Task: estimate the RPBE result for the Ti-terminated C49 TiSi2(010) / 8 Cl atoms per nm² / Si2-terminated C49 TiSi2(010) junction (listed from the bottom up, close-packed rows parallel) (remark: the same calculation in r2SCAN missed its lab check; an idealized interface; a small or negative work is unsure).
Answer: work of separation for the easiest cleavage plane 0.02 J/m^2

Task: estimate the DFT (r2SCAN) result for the Pd3Si-terminated Fe2P-type Pd2Si(0001) / 7.4 O atoms per nm² / Pd3Si2-terminated Fe2P-type Pd2Si(0001) junction (listed from the bottom up, close-packed rows parallel, the two leads aligned) (remark: this method missed its lab check; an idealized interface; the parted faces rebuild; a lower structure may exist).
Answer: work of separation for the easiest cleavage plane 1.99 J/m^2

Task: estimate the RPBE result for the Σ9 (114) twin boundary in B20 CoSi (remark: not checked against measurements).
Answer: work of separation (W_sep) 2.73 J/m^2

Q: What does DFT-PBEsol give for (30-31)/(30-31) symmetric tilt interface with common [1-210] axis between two grains of hcp Ti (remark: not checked against measurements; may depend on the cell's size)?
A: The work of separation (W_sep) is 4.02 J/m^2.